1. Mo4WNb [#65]: DFT (r2SCAN) shortest Mo–Mo distance 2.73 Å, Nb–Mo nearest-neighbor distance 2.76 Å, W–Mo nearest-neighbor distance 2.76 Å
2. PtZrSi [#62]: DFT (r2SCAN) Pt–Si nearest-neighbor distance 2.48 Å, Zr–Si nearest-neighbor distance 2.77 Å
3. ScHf3V8 [Cm]: DFT (r2SCAN) shortest V–V distance 2.40 Å, Hf–V nearest-neighbor distance 2.93 Å, Sc–V nearest-neighbor distance 3.04 Å
4. silver indium telluride [#160]: r²SCAN+rVV10 Ag–Te nearest-neighbor distance 2.71 Å, In–Te nearest-neighbor distance 2.71 Å
5. Ir6NiCr5 [#71]: DFT (r2SCAN) Ni–Ir nearest-neighbor distance 2.61 Å, Cr–Ir nearest-neighbor distance 2.62 Å
6. Pr4O3I4 [#25]: r²SCAN+rVV10 Pr–O nearest-neighbor distance 2.35 Å, Pr–I nearest-neighbor distance 3.40 Å
7. Sr8PtIn2 [C2/m]: DFT (r2SCAN) Sr–Pt nearest-neighbor distance 3.15 Å, Sr–In nearest-neighbor distance 3.42 Å
8. La3Ir2B2N3 [I4/mmm]: DFT (r2SCAN) B–N nearest-neighbor distance 1.49 Å, Ir–B nearest-neighbor distance 2.22 Å, La–N nearest-neighbor distance 2.51 Å
9. Ga3Cs5Se7 [#12]: r²SCAN+rVV10 Ga–Se nearest-neighbor distance 2.36 Å, Cs–Se nearest-neighbor distance 3.41 Å
10. Cu2NiMg3 [#65]: DFT (r2SCAN) Mg–Ni nearest-neighbor distance 2.62 Å, Mg–Cu nearest-neighbor distance 2.67 Å
11. CsMnCmSe3 [#63]: r²SCAN+rVV10 Mn–Se nearest-neighbor distance 2.49 Å, d_NN(Cm–Se) 2.92 Å, Cs–Se nearest-neighbor distance 3.62 Å
12. Ge13Si16P3 [#1]: DFT (r2SCAN) Si–P nearest-neighbor distance 2.30 Å, shortest Si–Si distance 2.34 Å, Ge–Si nearest-neighbor distance 2.37 Å, Ge–P nearest-neighbor distance 2.38 Å